DFT results

GdZnTl [P63/mmc]; r2SCAN meta-GGA; reflectance (λ = 450 nm): 49 %; reflectance (λ = 550 nm): 53 %; reflectance (λ = 633 nm): 55 %; reflectance (λ = 650 nm): 55 %
monoclinic Ag$_8$Mg$_2$Sn [#12]; r2SCAN meta-GGA; reflectance (λ = 450 nm): 70 %; reflectance (λ = 550 nm): 71 %; reflectance (λ = 633 nm): 80 %; reflectance (λ = 650 nm): 81 %
hexagonal AuC$_2$PTi$_4$ [#187]; r2SCAN meta-GGA; reflectance (λ = 450 nm): 49 %; reflectance (λ = 550 nm): 43 %; reflectance (λ = 633 nm): 45 %; reflectance (λ = 650 nm): 47 %
hexagonal N$_3$ZnZr$_4$ [#194]; r2SCAN meta-GGA; reflectance (λ = 450 nm): 57 %; reflectance (λ = 550 nm): 59 %; reflectance (λ = 633 nm): 58 %; reflectance (λ = 650 nm): 58 %
BaMg11Ag [C2/m]; r2SCAN meta-GGA; reflectance (λ = 450 nm): 80 %; reflectance (λ = 550 nm): 80 %; reflectance (λ = 633 nm): 80 %; reflectance (λ = 650 nm): 80 %
tetragonal Au$_3$BiSr$_4$ [#139]; r2SCAN meta-GGA; reflectance (λ = 450 nm): 47 %; reflectance (λ = 550 nm): 58 %; reflectance (λ = 633 nm): 60 %; reflectance (λ = 650 nm): 59 %
cubic HTl$_2$Zr$_6$ [#225]; r2SCAN meta-GGA; reflectance (λ = 450 nm): 48 %; reflectance (λ = 550 nm): 55 %; reflectance (λ = 633 nm): 55 %; reflectance (λ = 650 nm): 55 %
monoclinic Ag$_2$STe$_2$ [#12]; r²SCAN+rVV10; reflectance (λ = 450 nm): 25 %; reflectance (λ = 550 nm): 22 %; reflectance (λ = 633 nm): 27 %; reflectance (λ = 650 nm): 29 %
monoclinic Pt$_3$Rh$_4$W$_2$ [#12]; r2SCAN meta-GGA; reflectance (λ = 450 nm): 66 %; reflectance (λ = 550 nm): 67 %; reflectance (λ = 633 nm): 68 %; reflectance (λ = 650 nm): 68 %
Mg5In5Sn2 [C2/m]; r2SCAN meta-GGA; reflectance (λ = 450 nm): 85 %; reflectance (λ = 550 nm): 84 %; reflectance (λ = 633 nm): 82 %; reflectance (λ = 650 nm): 81 %
YZrAu2 [Amm2]; r2SCAN meta-GGA; reflectance (λ = 450 nm): 44 %; reflectance (λ = 550 nm): 54 %; reflectance (λ = 633 nm): 55 %; reflectance (λ = 650 nm): 55 %
tetragonal CuPt$_9$Sb$_2$ [#123]; r2SCAN meta-GGA; reflectance (λ = 450 nm): 62 %; reflectance (λ = 550 nm): 62 %; reflectance (λ = 633 nm): 63 %; reflectance (λ = 650 nm): 63 %
tetragonal AgLa$_2$Pd$_2$ [#127]; r2SCAN meta-GGA; reflectance (λ = 450 nm): 40 %; reflectance (λ = 550 nm): 49 %; reflectance (λ = 633 nm): 55 %; reflectance (λ = 650 nm): 56 %
TiAgAu2 [P4/mmm]; r2SCAN meta-GGA; reflectance (λ = 450 nm): 49 %; reflectance (λ = 550 nm): 52 %; reflectance (λ = 633 nm): 61 %; reflectance (λ = 650 nm): 63 %
orthorhombic InLa [#63]; r2SCAN meta-GGA; reflectance (λ = 450 nm): 45 %; reflectance (λ = 550 nm): 53 %; reflectance (λ = 633 nm): 52 %; reflectance (λ = 650 nm): 51 %
Ru2MnGa [P4/mmm]; r2SCAN meta-GGA; reflectance (λ = 450 nm): 54 %; reflectance (λ = 550 nm): 57 %; reflectance (λ = 633 nm): 59 %; reflectance (λ = 650 nm): 59 %
hexagonal GeMg$_2$Pt$_3$ [#194]; r2SCAN meta-GGA; reflectance (λ = 450 nm): 44 %; reflectance (λ = 550 nm): 60 %; reflectance (λ = 633 nm): 58 %; reflectance (λ = 650 nm): 58 %
ScHfRh4Si2 [Amm2]; r2SCAN meta-GGA; reflectance (λ = 450 nm): 43 %; reflectance (λ = 550 nm): 47 %; reflectance (λ = 633 nm): 48 %; reflectance (λ = 650 nm): 48 %
orthorhombic CaGaRh$_2$Y [#44]; r2SCAN meta-GGA; reflectance (λ = 450 nm): 46 %; reflectance (λ = 550 nm): 45 %; reflectance (λ = 633 nm): 51 %; reflectance (λ = 650 nm): 51 %
monoclinic Pt$_2$RhS$_6$ [#12]; r²SCAN+rVV10; reflectance (λ = 450 nm): 41 %; reflectance (λ = 550 nm): 37 %; reflectance (λ = 633 nm): 38 %; reflectance (λ = 650 nm): 38 %
monoclinic AlNi$_4$Si$_2$ [#11]; r2SCAN meta-GGA; reflectance (λ = 450 nm): 41 %; reflectance (λ = 550 nm): 47 %; reflectance (λ = 633 nm): 51 %; reflectance (λ = 650 nm): 53 %
YZrGa4 [I-4m2]; r2SCAN meta-GGA; reflectance (λ = 450 nm): 47 %; reflectance (λ = 550 nm): 48 %; reflectance (λ = 633 nm): 48 %; reflectance (λ = 650 nm): 48 %
orthorhombic CaCuSi$_3$Sr [#69]; r2SCAN meta-GGA; reflectance (λ = 450 nm): 44 %; reflectance (λ = 550 nm): 39 %; reflectance (λ = 633 nm): 38 %; reflectance (λ = 650 nm): 38 %
tetragonal Fe$_2$NNiPd [#123]; r2SCAN meta-GGA; reflectance (λ = 450 nm): 48 %; reflectance (λ = 550 nm): 49 %; reflectance (λ = 633 nm): 51 %; reflectance (λ = 650 nm): 52 %